First-principles data

## P at a (10-12)[1-210] STGB in hcp Ru, substitutional solute on the Ru site, 5.84 atoms nm⁻²
LAK + Landauer transport results
remark: the same calculation in r2SCAN missed its lab check on pure metals' clean boundaries; may not be converged
ΔRA relative to the clean boundary: -0.073 fΩ m²
resistance–area product (RA): 0.477 fΩ m²
average probability of electron reflection: 45.5 %
Landauer conductance per unit cross-sectional area: 0.9527 ×10¹⁵ S/m²

## Ta at the Σ3 (111) symmetric tilt boundary about [1-10] in bcc Mo, substitutional solute on the Mo site, 5.82 atoms nm⁻²
r2SCAN + Landauer transport results
remark: this method missed its lab check on pure metals' clean boundaries; the solute hardly binds there; the solute's site lies off the boundary plane; the functionals differ widely on the added resistance; may not be converged
ΔRA relative to the clean boundary: 0.057 fΩ m²
resistance–area product (RA): 0.844 fΩ m²
average probability of electron reflection: 50.6 %
Landauer conductance per unit cross-sectional area: 0.5991 ×10¹⁵ S/m²

## Ni at the Σ5 (210)[001] symmetric tilt grain boundary in fcc Cu, substituting for Cu, 7.0 solute atoms per nm²
LAK + Landauer transport results
remark: the same calculation in r2SCAN missed its lab check on pure metals' clean boundaries; the solute hardly binds there; the solute's site lies off the boundary plane
ΔRA relative to the clean boundary: 0.114 fΩ m²
resistance–area product (RA): 0.260 fΩ m²
average probability of electron reflection: 23.1 %
Landauer conductance per unit cross-sectional area: 0.8880 ×10¹⁵ S/m²